Simulation summary

| crystal | case | functional | remark | result |
|---|---|---|---|---|
| Mn GB diffusion, Σ5 (001) twist boundary in fcc Cu | - | PBEsol | the same calculation in r2SCAN missed its lab check | energy of the substitutional Mn above the most stable state of Mn there 0.00 eV; energy of the pair of substitutional Mn and a vacancy on Cu sites above the most stable state of Mn there 0.64 eV |
| Mn diffusion along the coincidence interface of Cu(111) with Al-terminated wurtzite AlN(0001) | matched at 13:9 surface cells, rotated by 13.9°, AlN strained by -2.2% and -2.2% | r2SCAN | this method missed its lab check; an idealized interface | energy of the substitutional Mn above the most stable state of Mn there 0.00 eV; energy of the pair of substitutional Mn and a vacancy on Cu sites above the most stable state of Mn there 1.08 eV |
| grain boundary diffusion of Mn along the Σ5 (310)[001] symmetric tilt grain boundary in fcc Rh | - | r2SCAN | this method missed its lab check | energy of the substitutional Mn above the most stable state of Mn there 0.00 eV; energy of the pair of substitutional Mn and a vacancy on Rh sites above the most stable state of Mn there 1.29 eV; energy of the Mn interstitial or interstitialcy above the most stable state of Mn there 0.84 eV |